Relaxed structures from a DFT study of the etch step (*O)SiF3 + HF(g) → *OH + SiF4(g) (HF breaking the last Si-O back bond, with a neighbouring group of the surface as the proton's relay; once the site has reacted with 2 HF) on α-quartz SiO2(10-10) with 7.6 vicinal silanols per nm²

They can include metastable forms, forms that only their symmetry keeps from distorting, and reference structures, such as a clean host or a free molecule. Many lattices were held, and may come from another functional. Learned potentials proposed many of the starting structures, and made any amorphous part.

A slab (4 F, 22 H, 69 O and 30 Si atoms), relaxed in r2SCAN+rVV10 with the first 50 atoms held:
125
Lattice="11.1211 0 0 0.9374 11.7659 0 0 0 25" pbc="T T F"
O 2.27 1.44 6
O 9.13 3.794 6
O 4.869 6.147 6
O 11.729 8.5 6
O 7.468 10.853 6
H 9.507 0.821 6.15
H 1.326 1.627 6.058
H 5.245 3.174 6.15
H 8.186 3.98 6.058
H 0.985 5.527 6.15
H 3.925 6.333 6.058
H 7.845 7.88 6.15
H 10.785 8.686 6.058
H 3.584 10.234 6.15
H 6.524 11.04 6.058
O 10.154 1.363 6.607
O 5.893 3.716 6.607
O 1.633 6.069 6.607
O 8.493 8.422 6.607
O 4.232 10.776 6.607
Si 2.844 0.477 7.166
Si 9.704 2.83 7.166
Si 5.443 5.183 7.166
Si 1.182 7.536 7.166
Si 8.042 9.889 7.166
O 4.239 1.069 7.729
O 11.099 3.422 7.729
O 6.838 5.776 7.729
O 2.577 8.129 7.729
O 9.437 10.482 7.729
O 1.736 0.404 8.335
O 8.596 2.757 8.335
O 4.335 5.111 8.335
O 11.195 7.464 8.335
O 6.935 9.817 8.335
O 6.589 1.14 8.897
O 2.328 3.493 8.897
O 9.188 5.846 8.897
O 4.928 8.199 8.897
O 11.788 10.553 8.897
Si 5.005 1.33 9.123
Si 0.744 3.684 9.123
Si 7.604 6.037 9.123
Si 3.343 8.39 9.123
Si 10.203 10.743 9.123
Si 8.002 1.723 9.425
Si 3.741 4.076 9.425
Si 10.601 6.429 9.425
Si 6.34 8.782 9.425
Si 2.079 11.135 9.425
O 9.006 0.483 9.651
O 4.743 2.834 9.655
O 0.485 5.19 9.651
O 7.346 7.543 9.653
O 3.086 9.898 9.65
O 4.463 0.268 10.212
O 11.325 2.629 10.218
O 7.058 4.988 10.217
O 2.79 7.346 10.223
O 9.637 9.698 10.225
O 0.931 0.145 10.823
O 7.808 2.505 10.82
O 3.597 4.895 10.812
O 10.362 7.204 10.814
O 6.105 9.554 10.818
Si 0.72 1.648 11.393
Si 7.519 3.989 11.391
Si 3.183 6.341 11.419
Si 9.96 8.651 11.406
Si 5.857 11.04 11.398
O 2.129 2.205 11.961
O 7.253 11.56 12.033
O 8.871 4.551 12.084
O 4.43 6.962 12.262
O 8.637 8.483 12.335
O 11.183 9.156 12.302
O 1.893 6.125 12.363
O 10.71 1.623 12.539
O 6.312 3.925 12.454
O 4.663 10.967 12.494
H 3.269 9.881 12.671
O 2.603 9.204 12.906
O 9.695 11.688 13.032
Si 7.204 0.183 13.317
O 4.429 2.293 13.29
Si 2.824 2.466 13.404
O 11.138 4.63 13.444
Si 1.132 9.576 13.416
H 4.872 11.195 13.422
Si 9.553 4.856 13.518
O 6.749 7.022 13.466
Si 10.136 0.582 13.639
Si 5.877 2.911 13.64
Si 8.24 7.603 13.625
O 6.947 1.709 13.734
Si 1.506 5.219 13.651
Si 5.155 7.13 13.684
O 2.537 3.999 13.831
O 0.983 11.123 13.831
O 9.289 6.417 13.89
O 4.88 8.563 14.43
O 2.199 1.457 14.493
O 7.634 11.078 14.626
O 8.968 3.895 14.693
O 4.696 5.965 14.732
O 0.759 8.682 14.769
H 7.915 10.134 14.764
H 8.027 3.935 14.945
H 2.787 0.874 14.987
H 9.578 2.215 15.047
H 3.771 5.981 15.045
O 1.716 6.109 14.99
H 1.355 7.02 14.966
O 8.298 8.575 14.958
H 6.341 11.307 14.951
F 5.33 11.484 15.019
O 9.869 1.284 15.054
O 6.029 3.681 15.057
H 5.542 4.531 15.107
H 9.108 8.485 15.474
H 1.07 9.117 15.572
F 3.201 10.164 15.706
Si 4.287 9.031 15.839
F 3.509 7.852 16.542
F 5.421 9.469 16.825

A slab (4 F, 22 H, 69 O and 30 Si atoms), relaxed in r2SCAN+rVV10 with the first 50 atoms held:
125
Lattice="11.1211 0 0 0.9374 11.7659 0 0 0 25" pbc="T T F"
O 2.27 1.44 6
O 9.13 3.794 6
O 4.869 6.147 6
O 11.729 8.5 6
O 7.468 10.853 6
H 9.507 0.821 6.15
H 1.326 1.627 6.058
H 5.245 3.174 6.15
H 8.186 3.98 6.058
H 0.985 5.527 6.15
H 3.925 6.333 6.058
H 7.845 7.88 6.15
H 10.785 8.686 6.058
H 3.584 10.234 6.15
H 6.524 11.04 6.058
O 10.154 1.363 6.607
O 5.893 3.716 6.607
O 1.633 6.069 6.607
O 8.493 8.422 6.607
O 4.232 10.776 6.607
Si 2.844 0.477 7.166
Si 9.704 2.83 7.166
Si 5.443 5.183 7.166
Si 1.182 7.536 7.166
Si 8.042 9.889 7.166
O 4.239 1.069 7.729
O 11.099 3.422 7.729
O 6.838 5.776 7.729
O 2.577 8.129 7.729
O 9.437 10.482 7.729
O 1.736 0.404 8.335
O 8.596 2.757 8.335
O 4.335 5.111 8.335
O 11.195 7.464 8.335
O 6.935 9.817 8.335
O 6.589 1.14 8.897
O 2.328 3.493 8.897
O 9.188 5.846 8.897
O 4.928 8.199 8.897
O 11.788 10.553 8.897
Si 5.005 1.33 9.123
Si 0.744 3.684 9.123
Si 7.604 6.037 9.123
Si 3.343 8.39 9.123
Si 10.203 10.743 9.123
Si 8.002 1.723 9.425
Si 3.741 4.076 9.425
Si 10.601 6.429 9.425
Si 6.34 8.782 9.425
Si 2.079 11.135 9.425
O 9.003 0.481 9.653
O 4.744 2.832 9.655
O 0.482 5.189 9.652
O 7.347 7.544 9.652
O 3.088 9.9 9.65
O 4.458 0.269 10.204
O 0.21 2.628 10.218
O 7.048 4.985 10.214
O 2.798 7.344 10.226
O 9.646 9.703 10.234
O 0.918 0.141 10.822
O 7.806 2.497 10.824
O 3.594 4.892 10.811
O 10.376 7.209 10.813
O 6.101 9.559 10.818
Si 0.709 1.644 11.396
Si 7.485 3.979 11.392
Si 3.207 6.345 11.428
Si 9.941 8.643 11.411
Si 5.816 11.039 11.392
O 2.116 2.163 11.996
O 8.818 4.557 12.101
O 7.191 11.547 12.092
O 4.477 6.96 12.236
O 8.579 8.445 12.28
O 6.259 3.86 12.428
O 1.934 6.137 12.396
O 11.094 9.14 12.395
O 10.666 1.632 12.512
O 4.59 11.03 12.454
H 3.197 9.9 12.553
O 2.561 9.212 12.826
O 9.658 11.702 13.041
Si 7.18 0.212 13.319
O 4.379 2.247 13.348
O 11.14 4.61 13.365
Si 1.12 9.574 13.43
H 4.854 11.021 13.394
Si 2.772 2.447 13.458
Si 9.565 4.856 13.503
O 6.769 6.955 13.495
Si 10.118 0.595 13.624
Si 8.242 7.573 13.591
Si 5.812 2.912 13.664
Si 1.498 5.215 13.659
Si 5.17 7.194 13.675
O 6.878 1.694 13.82
O 0.977 11.145 13.78
O 2.522 3.99 13.852
O 9.327 6.425 13.876
O 5.008 8.695 14.259
O 2.105 1.554 14.614
O 7.707 10.991 14.645
H 2.202 0.601 14.719
O 8.991 3.91 14.698
H 8.061 10.017 14.739
O 4.658 6.084 14.755
O 0.826 8.707 14.801
O 8.374 8.606 14.892
H 6.705 10.983 14.91
O 9.844 1.287 15.04
H 9.593 2.229 15.047
O 5.97 3.744 15.039
H 8.055 3.976 14.957
O 1.596 6.085 15.015
H 1.265 7.004 14.958
F 5.32 10.948 15.011
H 5.475 4.594 15.079
H 3.788 6.226 15.168
H 9.141 8.441 15.456
H 1.436 8.941 15.518
F 3.139 10.468 15.452
Si 4.401 9.46 15.576
F 3.418 8.252 16.095
F 5.326 9.491 16.865

A slab (4 F, 22 H, 69 O and 30 Si atoms), relaxed in r2SCAN+rVV10 with the first 50 atoms held:
125
Lattice="11.1211 0 0 0.9374 11.7659 0 0 0 25" pbc="T T F"
O 2.27 1.44 6
O 9.13 3.794 6
O 4.869 6.147 6
O 11.729 8.5 6
O 7.468 10.853 6
H 9.507 0.821 6.15
H 1.326 1.627 6.058
H 5.245 3.174 6.15
H 8.186 3.98 6.058
H 0.985 5.527 6.15
H 3.925 6.333 6.058
H 7.845 7.88 6.15
H 10.785 8.686 6.058
H 3.584 10.234 6.15
H 6.524 11.04 6.058
O 10.154 1.363 6.607
O 5.893 3.716 6.607
O 1.633 6.069 6.607
O 8.493 8.422 6.607
O 4.232 10.776 6.607
Si 2.844 0.477 7.166
Si 9.704 2.83 7.166
Si 5.443 5.183 7.166
Si 1.182 7.536 7.166
Si 8.042 9.889 7.166
O 4.239 1.069 7.729
O 11.099 3.422 7.729
O 6.838 5.776 7.729
O 2.577 8.129 7.729
O 9.437 10.482 7.729
O 1.736 0.404 8.335
O 8.596 2.757 8.335
O 4.335 5.111 8.335
O 11.195 7.464 8.335
O 6.935 9.817 8.335
O 6.589 1.14 8.897
O 2.328 3.493 8.897
O 9.188 5.846 8.897
O 4.928 8.199 8.897
O 11.788 10.553 8.897
Si 5.005 1.33 9.123
Si 0.744 3.684 9.123
Si 7.604 6.037 9.123
Si 3.343 8.39 9.123
Si 10.203 10.743 9.123
Si 8.002 1.723 9.425
Si 3.741 4.076 9.425
Si 10.601 6.429 9.425
Si 6.34 8.782 9.425
Si 2.079 11.135 9.425
O 3.09 9.9 9.649
O 9.004 0.482 9.652
O 4.743 2.832 9.655
O 0.481 5.189 9.653
O 7.346 7.544 9.655
O 4.467 0.267 10.205
O 0.215 2.629 10.221
O 7.052 4.984 10.214
O 2.784 7.339 10.214
O 9.647 9.704 10.236
O 0.923 0.141 10.822
O 7.809 2.498 10.824
O 3.583 4.887 10.811
O 10.363 7.208 10.815
O 6.109 9.558 10.821
Si 0.721 1.645 11.396
Si 7.491 3.981 11.394
Si 3.2 6.344 11.416
Si 9.972 8.654 11.417
Si 5.841 11.042 11.391
O 2.134 2.157 11.99
O 8.824 4.552 12.108
O 7.227 11.54 12.078
O 4.487 6.962 12.191
O 8.639 8.491 12.341
O 11.17 9.152 12.342
O 6.26 3.865 12.424
O 1.944 6.146 12.406
O 10.688 1.634 12.523
H 3.254 9.932 12.521
O 4.623 11.053 12.461
O 2.625 9.236 12.792
O 9.693 11.694 13.041
Si 7.214 0.215 13.304
O 4.394 2.243 13.352
O 11.149 4.616 13.362
O 6.789 6.898 13.409
Si 1.181 9.575 13.4
H 4.883 11.014 13.401
Si 2.786 2.444 13.453
Si 9.573 4.85 13.51
Si 10.152 0.584 13.63
Si 5.199 7.168 13.62
Si 8.241 7.559 13.588
Si 5.829 2.908 13.657
Si 1.508 5.217 13.665
O 6.906 1.698 13.796
O 2.527 3.985 13.847
O 1.022 11.141 13.777
O 9.318 6.412 13.898
O 5.058 8.666 14.22
O 2.123 1.545 14.61
O 7.733 11.015 14.645
H 2.209 0.59 14.693
O 9.014 3.893 14.704
O 4.684 6.057 14.7
H 8.052 10.032 14.734
O 0.908 8.69 14.758
O 8.271 8.603 14.879
H 6.731 11.012 14.9
O 9.874 1.269 15.049
O 5.994 3.731 15.039
H 8.077 3.942 14.96
O 1.607 6.078 15.024
H 1.292 7.004 14.962
F 5.342 10.923 15.002
H 9.632 2.214 15.057
H 5.502 4.582 15.073
H 3.841 6.232 15.154
H 1.458 8.981 15.499
F 3.194 10.378 15.511
Si 4.486 9.403 15.569
H 8.241 8.247 15.773
F 3.568 8.169 16.13
F 5.498 9.42 16.801

A slab (4 F, 22 H, 69 O and 30 Si atoms), relaxed in r2SCAN+rVV10 with the first 50 atoms held:
125
Lattice="11.1211 0 0 0.9374 11.7659 0 0 0 25" pbc="T T F"
O 2.27 1.44 6
O 9.13 3.794 6
O 4.869 6.147 6
O 11.729 8.5 6
O 7.468 10.853 6
H 9.507 0.821 6.15
H 1.326 1.627 6.058
H 5.245 3.174 6.15
H 8.186 3.98 6.058
H 0.985 5.527 6.15
H 3.925 6.333 6.058
H 7.845 7.88 6.15
H 10.785 8.686 6.058
H 3.584 10.234 6.15
H 6.524 11.04 6.058
O 10.154 1.363 6.607
O 5.893 3.716 6.607
O 1.633 6.069 6.607
O 8.493 8.422 6.607
O 4.232 10.776 6.607
Si 2.844 0.477 7.166
Si 9.704 2.83 7.166
Si 5.443 5.183 7.166
Si 1.182 7.536 7.166
Si 8.042 9.889 7.166
O 4.239 1.069 7.729
O 11.099 3.422 7.729
O 6.838 5.776 7.729
O 2.577 8.129 7.729
O 9.437 10.482 7.729
O 1.736 0.404 8.335
O 8.596 2.757 8.335
O 4.335 5.111 8.335
O 11.195 7.464 8.335
O 6.935 9.817 8.335
O 6.589 1.14 8.897
O 2.328 3.493 8.897
O 9.188 5.846 8.897
O 4.928 8.199 8.897
O 11.788 10.553 8.897
Si 5.005 1.33 9.123
Si 0.744 3.684 9.123
Si 7.604 6.037 9.123
Si 3.343 8.39 9.123
Si 10.203 10.743 9.123
Si 8.002 1.723 9.425
Si 3.741 4.076 9.425
Si 10.601 6.429 9.425
Si 6.34 8.782 9.425
Si 2.079 11.135 9.425
O 9 0.481 9.65
O 0.484 5.19 9.649
O 4.739 2.831 9.663
O 7.351 7.546 9.652
O 3.087 9.896 9.66
O 4.471 0.256 10.197
O 0.222 2.628 10.222
O 7.009 4.982 10.186
O 2.741 7.349 10.208
O 9.719 9.7 10.262
O 0.938 0.147 10.823
O 7.78 2.507 10.814
O 3.547 4.889 10.812
O 10.408 7.207 10.824
O 6.101 9.536 10.824
Si 0.727 1.649 11.405
Si 7.437 3.987 11.377
Si 3.151 6.342 11.401
Si 10.18 8.686 11.431
Si 5.823 11.022 11.385
O 2.133 2.174 12.01
O 8.753 4.583 12.083
O 4.442 7.026 12.121
O 11.572 9.156 12.134
O 7.185 11.495 12.101
O 6.194 3.887 12.401
O 4.563 10.982 12.407
O 10.688 1.628 12.522
O 1.946 6.205 12.458
O 8.982 8.62 12.517
H 3.308 9.907 12.882
O 9.658 11.693 12.947
O 6.915 6.958 13.002
O 11.105 4.577 13.166
Si 7.179 0.175 13.328
O 4.375 2.273 13.423
Si 5.368 7.094 13.415
H 4.758 11.086 13.357
Si 2.765 2.487 13.48
Si 9.55 4.851 13.461
O 2.783 9.366 13.531
Si 1.123 9.595 13.534
Si 10.068 0.599 13.6
Si 5.843 2.905 13.646
Si 1.403 5.213 13.637
Si 8.306 7.605 13.577
O 6.93 1.715 13.696
O 2.48 4.032 13.843
O 0.931 11.154 13.824
O 9.313 6.397 13.908
O 5.219 8.613 14.155
O 4.967 5.997 14.545
O 2.081 1.579 14.618
H 6.089 8.786 14.609
O 9.034 3.872 14.656
O 11.609 8.666 14.71
O 7.699 11.049 14.65
H 2.39 0.694 14.842
H 8.103 3.924 14.942
O 7.838 8.44 14.89
H 8.044 9.4 14.916
F 4.38 10.8 14.913
O 9.73 1.279 15.009
H 9.544 2.239 15.004
O 6.105 3.684 15.042
O 1.23 5.979 15.032
H 0.952 6.909 14.988
H 5.685 4.57 15.073
H 4.21 6.28 15.09
F 3.226 7.755 15.345
Si 3.811 9.283 15.329
H 7.614 11.546 15.471
H 0.769 8.964 15.589
F 2.493 9.909 16.048
F 4.821 9.123 16.568

A slab (4 F, 22 H, 69 O and 30 Si atoms), relaxed in r2SCAN+rVV10 with the first 50 atoms held:
125
Lattice="11.1211 0 0 0.9374 11.7659 0 0 0 25" pbc="T T F"
O 2.27 1.44 6
O 9.13 3.794 6
O 4.869 6.147 6
O 11.729 8.5 6
O 7.468 10.853 6
H 9.507 0.821 6.15
H 1.326 1.627 6.058
H 5.245 3.174 6.15
H 8.186 3.98 6.058
H 0.985 5.527 6.15
H 3.925 6.333 6.058
H 7.845 7.88 6.15
H 10.785 8.686 6.058
H 3.584 10.234 6.15
H 6.524 11.04 6.058
O 10.154 1.363 6.607
O 5.893 3.716 6.607
O 1.633 6.069 6.607
O 8.493 8.422 6.607
O 4.232 10.776 6.607
Si 2.844 0.477 7.166
Si 9.704 2.83 7.166
Si 5.443 5.183 7.166
Si 1.182 7.536 7.166
Si 8.042 9.889 7.166
O 4.239 1.069 7.729
O 11.099 3.422 7.729
O 6.838 5.776 7.729
O 2.577 8.129 7.729
O 9.437 10.482 7.729
O 1.736 0.404 8.335
O 8.596 2.757 8.335
O 4.335 5.111 8.335
O 11.195 7.464 8.335
O 6.935 9.817 8.335
O 6.589 1.14 8.897
O 2.328 3.493 8.897
O 9.188 5.846 8.897
O 4.928 8.199 8.897
O 11.788 10.553 8.897
Si 5.005 1.33 9.123
Si 0.744 3.684 9.123
Si 7.604 6.037 9.123
Si 3.343 8.39 9.123
Si 10.203 10.743 9.123
Si 8.002 1.723 9.425
Si 3.741 4.076 9.425
Si 10.601 6.429 9.425
Si 6.34 8.782 9.425
Si 2.079 11.135 9.425
O 9.001 0.481 9.649
O 0.484 5.19 9.649
O 4.738 2.831 9.662
O 7.351 7.546 9.652
O 3.088 9.897 9.66
O 4.486 0.261 10.209
O 0.223 2.628 10.222
O 7.008 4.982 10.185
O 2.737 7.35 10.206
O 9.716 9.699 10.26
O 0.936 0.148 10.823
O 7.779 2.509 10.813
O 3.546 4.891 10.811
O 10.404 7.205 10.824
O 6.098 9.534 10.824
Si 0.734 1.652 11.403
Si 7.431 3.987 11.378
Si 3.144 6.343 11.4
Si 10.173 8.684 11.43
Si 5.809 11.013 11.396
O 2.144 2.175 12
O 8.74 4.585 12.094
O 4.43 7.03 12.125
O 11.564 9.153 12.134
O 7.151 11.458 12.165
O 6.18 3.886 12.394
O 4.529 10.969 12.393
O 10.705 1.64 12.529
O 1.937 6.203 12.453
O 8.973 8.616 12.514
H 3.294 9.892 12.876
O 9.659 11.715 12.897
O 6.901 6.961 13.007
O 11.092 4.588 13.173
Si 7.191 0.178 13.338
H 4.716 11.088 13.344
O 4.371 2.272 13.433
Si 5.354 7.097 13.42
Si 2.761 2.487 13.478
Si 9.537 4.857 13.472
O 2.769 9.358 13.532
Si 1.112 9.592 13.535
Si 10.063 0.601 13.583
Si 5.84 2.906 13.643
Si 1.396 5.215 13.637
Si 8.291 7.611 13.578
O 6.933 1.722 13.683
O 2.469 4.03 13.839
O 0.915 11.151 13.82
O 9.293 6.402 13.921
O 5.207 8.614 14.163
O 4.951 5.997 14.546
O 2.069 1.574 14.607
H 6.083 8.786 14.612
O 9.026 3.873 14.665
O 11.596 8.667 14.713
O 7.786 11.075 14.696
H 2.387 0.695 14.842
H 8.094 3.924 14.949
O 7.815 8.461 14.879
H 8.035 9.42 14.908
F 4.368 10.804 14.904
O 9.692 1.267 14.992
H 9.517 2.231 14.993
O 6.109 3.689 15.037
O 1.235 5.981 15.034
H 0.956 6.911 14.994
H 5.683 4.571 15.071
H 4.196 6.279 15.094
Si 3.805 9.289 15.335
F 3.221 7.76 15.361
H 7.895 11.562 15.52
H 0.755 8.968 15.591
F 2.483 9.918 16.049
F 4.814 9.14 16.574

A slab (4 F, 22 H, 69 O and 30 Si atoms), relaxed in r2SCAN+rVV10 with the first 50 atoms held:
125
Lattice="11.1211 0 0 0.9374 11.7659 0 0 0 25" pbc="T T F"
O 2.27 1.44 6
O 9.13 3.794 6
O 4.869 6.147 6
O 11.729 8.5 6
O 7.468 10.853 6
H 9.507 0.821 6.15
H 1.326 1.627 6.058
H 5.245 3.174 6.15
H 8.186 3.98 6.058
H 0.985 5.527 6.15
H 3.925 6.333 6.058
H 7.845 7.88 6.15
H 10.785 8.686 6.058
H 3.584 10.234 6.15
H 6.524 11.04 6.058
O 10.154 1.363 6.607
O 5.893 3.716 6.607
O 1.633 6.069 6.607
O 8.493 8.422 6.607
O 4.232 10.776 6.607
Si 2.844 0.477 7.166
Si 9.704 2.83 7.166
Si 5.443 5.183 7.166
Si 1.182 7.536 7.166
Si 8.042 9.889 7.166
O 4.239 1.069 7.729
O 11.099 3.422 7.729
O 6.838 5.776 7.729
O 2.577 8.129 7.729
O 9.437 10.482 7.729
O 1.736 0.404 8.335
O 8.596 2.757 8.335
O 4.335 5.111 8.335
O 11.195 7.464 8.335
O 6.935 9.817 8.335
O 6.589 1.14 8.897
O 2.328 3.493 8.897
O 9.188 5.846 8.897
O 4.928 8.199 8.897
O 11.788 10.553 8.897
Si 5.005 1.33 9.123
Si 0.744 3.684 9.123
Si 7.604 6.037 9.123
Si 3.343 8.39 9.123
Si 10.203 10.743 9.123
Si 8.002 1.723 9.425
Si 3.741 4.076 9.425
Si 10.601 6.429 9.425
Si 6.34 8.782 9.425
Si 2.079 11.135 9.425
O 4.746 2.836 9.648
O 9.008 0.483 9.651
O 0.483 5.188 9.654
O 7.342 7.541 9.653
O 3.084 9.896 9.658
O 4.448 0.288 10.234
O 11.328 2.626 10.221
O 7.079 4.986 10.223
O 2.773 7.345 10.214
O 9.602 9.686 10.188
O 0.933 0.137 10.827
O 7.827 2.507 10.823
O 3.594 4.891 10.811
O 10.382 7.215 10.814
O 6.13 9.563 10.816
Si 0.718 1.641 11.394
Si 7.55 3.994 11.399
Si 3.2 6.346 11.405
Si 9.974 8.672 11.382
Si 5.863 11.048 11.4
O 2.138 2.176 11.958
O 7.267 11.582 12.013
O 8.907 4.545 12.096
O 4.479 6.995 12.171
O 11.221 9.278 12.186
O 6.328 3.921 12.443
O 1.943 6.142 12.391
O 8.69 8.508 12.353
O 10.714 1.601 12.546
O 4.706 10.95 12.542
H 3.118 9.838 12.606
O 2.588 9.174 13.079
O 9.653 11.716 13.063
O 4.436 2.277 13.25
H 4.903 10.236 13.19
Si 7.154 0.216 13.329
O 6.861 6.816 13.323
Si 2.834 2.462 13.397
Si 1.069 9.557 13.438
O 11.195 4.63 13.461
Si 9.61 4.88 13.518
Si 5.296 7.174 13.541
Si 5.854 2.939 13.635
Si 8.269 7.576 13.608
Si 10.104 0.585 13.652
Si 1.564 5.226 13.676
O 6.929 1.739 13.796
O 2.591 3.998 13.829
O 9.388 6.447 13.873
O 0.937 11.109 13.877
O 5.254 8.748 14.052
H 2.188 0.582 14.467
O 2.21 1.539 14.562
O 7.546 11.032 14.574
O 9.007 3.934 14.703
O 4.73 6.183 14.706
O 0.684 8.58 14.702
H 5.987 8.943 14.656
H 8.07 9.457 14.824
H 8.069 4.008 14.945
O 8.185 8.488 14.945
H 9.596 2.252 15.042
O 5.936 3.749 15.034
O 1.803 6.109 15.015
H 3.791 6.246 14.971
H 1.435 7.017 15.004
H 10.886 8.553 14.994
O 9.851 1.31 15.061
H 5.477 4.616 15.05
H 7.473 11.491 15.417
F 3.366 10.629 15.598
F 3.344 8.198 16.426
Si 3.843 9.646 16.715
F 5.41 9.678 16.772
F 3.281 10.115 18.09

A slab (4 F, 22 H, 69 O and 30 Si atoms), relaxed in r2SCAN+rVV10 with the first 50 atoms held:
125
Lattice="11.1211 0 0 0.9374 11.7659 0 0 0 25" pbc="T T F"
O 2.27 1.44 6
O 9.13 3.794 6
O 4.869 6.147 6
O 11.729 8.5 6
O 7.468 10.853 6
H 9.507 0.821 6.15
H 1.326 1.627 6.058
H 5.245 3.174 6.15
H 8.186 3.98 6.058
H 0.985 5.527 6.15
H 3.925 6.333 6.058
H 7.845 7.88 6.15
H 10.785 8.686 6.058
H 3.584 10.234 6.15
H 6.524 11.04 6.058
O 10.154 1.363 6.607
O 5.893 3.716 6.607
O 1.633 6.069 6.607
O 8.493 8.422 6.607
O 4.232 10.776 6.607
Si 2.844 0.477 7.166
Si 9.704 2.83 7.166
Si 5.443 5.183 7.166
Si 1.182 7.536 7.166
Si 8.042 9.889 7.166
O 4.239 1.069 7.729
O 11.099 3.422 7.729
O 6.838 5.776 7.729
O 2.577 8.129 7.729
O 9.437 10.482 7.729
O 1.736 0.404 8.335
O 8.596 2.757 8.335
O 4.335 5.111 8.335
O 11.195 7.464 8.335
O 6.935 9.817 8.335
O 6.589 1.14 8.897
O 2.328 3.493 8.897
O 9.188 5.846 8.897
O 4.928 8.199 8.897
O 11.788 10.553 8.897
Si 5.005 1.33 9.123
Si 0.744 3.684 9.123
Si 7.604 6.037 9.123
Si 3.343 8.39 9.123
Si 10.203 10.743 9.123
Si 8.002 1.723 9.425
Si 3.741 4.076 9.425
Si 10.601 6.429 9.425
Si 6.34 8.782 9.425
Si 2.079 11.135 9.425
O 4.746 2.836 9.646
O 9.006 0.483 9.655
O 0.489 5.19 9.652
O 7.341 7.541 9.655
O 3.08 9.895 9.654
O 4.458 0.281 10.221
O 11.263 2.623 10.191
O 7.094 4.988 10.234
O 2.811 7.348 10.242
O 9.623 9.688 10.198
O 0.938 0.148 10.82
O 7.811 2.51 10.826
O 3.623 4.883 10.817
O 10.39 7.211 10.814
O 6.085 9.55 10.82
Si 0.652 1.643 11.368
Si 7.649 4.016 11.388
Si 3.263 6.345 11.421
Si 10.027 8.679 11.389
Si 5.808 11.028 11.409
O 2.054 2.282 11.877
O 9.061 4.542 11.984
O 11.323 9.251 12.144
O 7.185 11.549 12.078
O 4.563 6.954 12.186
O 2.031 6.121 12.432
O 8.748 8.533 12.369
O 10.671 1.541 12.535
O 4.583 10.885 12.464
O 6.549 4.035 12.574
O 4.499 2.413 12.864
H 3.225 9.703 12.87
H 4.305 11.613 13.049
O 9.601 11.663 13.097
Si 2.918 2.491 13.214
O 2.598 9.098 13.311
Si 7.103 0.151 13.388
O 11.27 4.61 13.445
Si 9.689 4.881 13.442
O 6.913 6.912 13.399
Si 5.877 2.929 13.523
Si 1.051 9.497 13.502
Si 5.329 7.126 13.593
Si 8.358 7.618 13.647
Si 10.069 0.527 13.661
Si 1.63 5.2 13.701
O 6.882 1.705 13.772
O 9.431 6.424 13.821
O 2.628 3.933 13.877
O 0.881 11.05 13.916
O 2.542 1.225 14.157
O 5.166 8.609 14.239
O 9.052 3.908 14.594
O 4.757 6.045 14.691
O 11.664 8.491 14.691
O 7.522 11.024 14.666
H 8.179 4.115 14.946
H 2.997 1.107 15.002
O 9.854 1.304 15.048
H 9.583 2.238 14.994
O 5.66 3.569 15.016
H 5.267 4.478 15.029
H 3.824 6.152 14.977
O 8.494 8.487 15
H 10.745 8.546 14.993
H 8.106 9.387 15.011
O 1.858 6.065 15.052
H 1.441 6.953 15.071
F 4.144 10.704 15.416
H 7.085 11.531 15.365
Si 4.659 9.236 15.612
H 5.118 2.292 15.842
F 4.804 1.398 16.017
F 3.515 8.383 16.265
F 5.841 9.325 16.643
